Calculated properties

With r2SCAN on r2SCAN+rVV10 geometries, we obtain for a surface O atom (bonded to H and Hf, and to Ti of the adsorbate; donating an H bond to O; 0.1 Å below the adsorbate-free surface's top heavy atom) beside the adsorbed product of the step O-H* + Ti(OiPr)4 → O-Ti(OiPr)3* + iPrOH on hydroxylated (-111) facet of m-HfO2 bearing 2.3 terminal and 2.3 bridging OH groups plus 2.3 adsorbed H2O per nm² (coverage 0.76 per nm²) (remark: the product may have lower forms) a net Bader charge of the oxygen atom in the ground state of -1.31 e and a Bader charge of O with the core hole (hole charge included) of -0.83 e.
With r2SCAN meta-GGA, we obtain for the Mg_Hf–Sr_Hf pair in ordered Hf0.5Zr0.5O2 [Pc] (polar orthorhombic phase, Hf and Zr in alternate (001) planes, charge 0) a Bader charge on a single O atom at 4.3 Å from the defect centre of -1.33 e.
With r2SCAN meta-GGA, we obtain for an extra O atom in amorphous Mo36Si18N46 (in one cell, at the most stable site, with nearby atoms Si 1.62, Si 1.64, N 2.56 Å away) (remark: a most stable site has a host atom moved to another place, and a lower one may have been missed; a learned potential made the glass) an AIM charge of O of -1.65 e, an approximate partial volume of O of 2.3 Å³, a change in supercell magnetic moment upon O insertion of 1.30 μB and a largest displacement magnitude among host atoms (on N) of 3.73 Å.
With r2SCAN meta-GGA, we obtain for the Hf_Zr–La_Zr pair in m-ZrO2 (charge -1, atom: O with 2 Zr at 1.98 to 2.09 Å and 1 La at 2.26 Å, 2.3 Å from the defect) a net Bader charge on O in the ground state of -1.29 e and a change in O Bader charge relative to the perfect crystal of 0.01 e.
With r2SCAN on r2SCAN+rVV10 geometries, we obtain for an O atom (in C4FeO4; bonded to C; 3.8 Å above the adsorbate-free surface's top heavy atom; one of 2 alike) of the adsorbed product of the step Fe(CO)5 → Fe(CO)4* + CO on hydroxylated α-Al2O3(0001), with 15.3 bridging OH per nm² (coverage 0.73 per nm²) (remark: the product may have lower forms; less sure, as electrons probably drifted into a level that the hole pulls down) a Bader charge of O with the core hole (hole charge included) of -0.68 e and a gain in QTAIM electron population of the adsorbate due to the core hole (exaggerates the charge transfer) of 0.15.
With r2SCAN on r2SCAN+rVV10 geometries, we obtain for a surface O atom (bonded to O and 4 La; 2.2 Å below the adsorbate-free surface's top heavy atom) beside reacted ClF3 (split into ClF (on La) and 2 × F (on La)) on La2O3(0001) (hexagonal phase, clean surface) (coverage 0.83 per nm²) (remark: other products may be lower) a net Bader charge of the oxygen atom in the ground state of -0.77 e.
Calculations on a surface O atom (bonded to 2 Si, and to Hf of the adsorbate; 0.5 Å below the adsorbate-free surface's top heavy atom) beside intact adsorbed Hf(NEtMe)4 on SiO2 (amorphous, 4.1 surface F per nm²) (coverage 0.69 per nm²) with r2SCAN on r2SCAN+rVV10 geometries (remark: one small patch, and a learned potential made the glass; the surface is metastable, as it has a lower form) yield a net Bader charge of the oxygen atom in the ground state of -1.59 e and a Bader charge of O with the core hole (hole charge included) of -0.93 e.
With r2SCAN on r2SCAN+rVV10 geometries, we obtain for an O atom (bonded to 2 O) of intact adsorbed O3 on adsorbate-free cubic-phase TaN(100) with structural distortion (coverage 0.65 per nm²) (remark: the thin slab distorts; the surface is metastable, as it has a lower form; at best metastable, as a reacted form is lower) a net Bader charge of the oxygen atom in the ground state of -0.05 e, a Bader charge of O with the core hole (hole charge included) of -0.07 e and a gain in QTAIM electron population of the adsorbate due to the core hole (exaggerates the charge transfer) of 0.92.
With r2SCAN meta-GGA, we obtain for the F_O–Mg_Ga pair in monoclinic Ga2O3 (charge 0, on the O site with 3 Ga at 1.84 to 1.94 Å and the Ga site with 6 O at 1.94 to 2.07 Å) a mean Bader charge on 3 O atoms at 3.1 Å from the defect centre of -1.32 e, a Bader charge on a single O atom at 3.7 Å from the defect centre of -1.29 e, a Bader charge on a single Ga atom at 3.8 Å from the defect centre of 2.00 e, a Bader charge on a single O atom at 3.8 Å from the defect centre of -1.29 e and a Bader charge on a single O atom at 3.9 Å from the defect centre of -1.30 e.
With r2SCAN on r2SCAN+rVV10 geometries, we obtain for a surface O atom (bonded to H, Ga and In, and to Ga of the adsorbate; donating an H bond to O; 2.0 Å below the adsorbate-free surface's top heavy atom) beside the adsorbed product of the step O-H* + O-GaMe2* → (O)2GaMe* + CH4 (earlier: GaMe3 binds at O-H and loses Me as CH4) on amorphous InGaZnO4 with 6.9 OH per nm² (coverage 0.86 per nm²) (remark: one small patch, and a learned potential made the glass; the surface is metastable, as it has a lower form; the product may have lower forms) a net Bader charge of the oxygen atom in the ground state of -1.35 e and a Bader charge of O with the core hole (hole charge included) of -0.88 e.
With r2SCAN meta-GGA, we obtain for the Al_Si–H_i pair in HfSiO4 [I41/amd] (charge 0, atom: O with 1 H at 0.99 Å, 1 Al at 1.80 Å and 2 Hf at 2.20 to 2.40 Å, 1.0 Å from the defect) a net Bader charge on O in the ground state of -1.43 e and a change in O Bader charge relative to the perfect crystal of 0.05 e.
Calculations on N on B's site next to O on N's site in h-BN [P63/mmc] (at the measured lattice, charge +1, atom: O with 2 B at 1.38 Å, part of the defect) with r2SCAN meta-GGA yield a net Bader charge on O in the ground state of -1.56 e.